| crystal | space group | case | functional | result |
|---|---|---|---|---|
| wurtzite CdSe | P63mc | Lu-on-Cd substitution (LuCd), 1 out of 18 | DFT (r2SCAN) | lattice constant a 4.369 Å; lattice constant c 7.135 Å; mean distance from the doped site to its 4 nearest neighbours 2.685 Å; change in volume per atom 1.665 % |
| BaRhTeO6(11-20) surface | P312 | 10.5 Å slab | WC | largest spin moment on one atom 0.001 μB |
| CoGa2(100) surface | I4/mmm | 4.0 Å slab | DFT (r2SCAN) | work function 4.68 eV |
| Mg4Ag3Ge | R-3m | (11-20) surface, 9.3 Å film | DFT-PBEsol | surface energy 0.84 J/m² |